Calculated properties

crystal  case  functional  remark  ΔH_298K for the reaction [eV]
the reaction MoCp(CO)2(NO)(g) + 4 H2(g) → Mo(s) + HCN(g) + 3 CO(g) + 3 CH4(g)  -  CCSD(T) with measured sublimation enthalpies  -  -2.30
reaction Ir(CH2CHCH2)(CO)3(g) + 19/4 O2(g) → Ir(s) + 6 CO2(g) + 2 H2(g) + 1/2 H2O(g)  -  CCSD(T) with measured sublimation enthalpies  -  -21.46
reaction ScCp2Cl(g) + 5/14 Si3H8(g) → ScSi(s) + 2 CpH(g) + 1/14 SiCl2(g) + 6/7 HCl(g)  -  CCSD(T) with measured sublimation enthalpies and rev-vdW-DF2's formation energy of the solid  -  2.55
the reaction Ni(CH2CHCH2)2(g) + 2 SiH3CH3(g) → NiSi2(s) + 3 C2H4(g) + C2H2(g) + 4 H2(g)  -  ωB97M(2) with measured sublimation enthalpies and rev-vdW-DF2's formation energy of the solid  the same calculation in ωB97M-V missed its lab check  3.06
reaction Mo((CH3)3CN)2(N(CH3)2)2(g) + 2 SiH3CH3(g) → MoSi2(s) + 2 CH3C(CH2)CH3(g) + 2/3 CH2CCH2(g) + 2 CH3NCH2(g) + 20/3 H2(g) + N2(g)  -  ωB97M(2) with measured sublimation enthalpies and rev-vdW-DF2's formation energy of the solid  the same calculation in ωB97M-V missed its lab check  3.40
reaction Pt(CH3)2(CO)2(g) + 3 O3(g) → Pt(s) + 5/2 CO2(g) + 3 O2(g) + 3/2 CH4(g)  -  ωB97M-V with measured sublimation enthalpies  this method missed its lab check  -14.85
reaction 1/2 [Cu(iPr-amd)]2(g) + 7/6 AlCl3(g) → Cu(s) + 7/6 AlCl(g) + CH3CH(CH3)NCHCH3(g) + 2/3 CH2CCH2(g) + HCN(g) + 7/3 HCl(g)  iPr-amd: N,N'-diisopropylacetamidinate  ωB97M(2) with measured sublimation enthalpies  the same calculation in ωB97M-V missed its lab check  7.48